{"formula": "niobium monoxide (NbO)", "sg": "Pm-3m, #221", "xc": "r²SCAN", "permittivity at 633 nm (ε1)": -1.1, "permittivity at 633 nm (ε2)": 21}